First-principles data

RbInS2 [R-3m]
functional: PBEsol
static dielectric constant κ: 13.0

monoclinic K2CaPbO4 [P2/m]
functional: r²SCAN
static dielectric constant κ: 12.1

Fr3ScF6 [I4/m]
functional: r²SCAN
static dielectric constant κ: 9.2

orthorhombic ordered Mg0.5Hg0.25Zn0.25Te [Pmm2], +1.6% biaxial strain parallel to (100), zero out-of-plane strain
functional: r²SCAN
remark: doubtful
static dielectric constant κ: 11.6

YInAl2N4 [I-4]
functional: PBEsol
static dielectric constant κ: 11.5

rhombohedral SbAsN6 [R3]
functional: r²SCAN+D4
remark: doubtful
static dielectric constant κ: 13.0

orthorhombic ordered Ba0.25Sr0.5Ca0.25O [Cmmm], -2.4% biaxial strain parallel to (001), zero out-of-plane strain
functional: r²SCAN
static dielectric constant κ: 18.3

orthorhombic BaSeBr [Immm], -1.5% strain applied along the [010] axis
functional: PBEsol
static dielectric constant κ: 7.4